DFT results

Calculations on Al2PSb [R3m] with SevenNet-0 (machine-learned potential) yield a volume of 25 Å³/atom.
With DFT-LDA, we obtain for Nb<sub>4</sub>SiCN<sub>2</sub> [No. 12] a density of states within about 0.2 eV of the Fermi level of 0.371 states/eV per atom.
With LDA+U, we obtain for antiperovskite Rh3ErC a net moment of 0.6 μB/atom.
With PBE+D3(BJ), we obtain for SnOS [P-4m2] (on the lattice of ZrOS) a mean distance to the nearest neighbour of 2.223 Å and a mean distance from the Sn site to its 4 nearest neighbours of 2.223 Å.
Calculations on Be<sub>3</sub>MgO<sub>4</sub> [No. 6] with rSCAN yield a mean electron mass of 0.51 m_e.
With DFT (r2SCAN), we obtain for TaWNbP3 [P3m1] (remark: doubtful: it includes the strain energy of another functional's geometry) an energy of formation of -0.8 eV/atom.
Calculations on CrI2 [P21] (-3% uniaxial strain along [100], other dimensions held) with DFT-LDA (remark: doubtful: the gap is so narrow that the bands may be crossed or inverted) yield a calculated band gap of 0.0 eV.
With DFT (PBEsol), we obtain for Mg<sub>3</sub>STe<sub>2</sub> [No. 156] a density of 3.386 g/cm³, a mean distance to the nearest neighbour of 2.611 Å, a lattice constant a of 4.353 Å, a lattice constant c of 10.76 Å and a mean distance from the Mg site to its 4 nearest neighbours of 2.681 Å.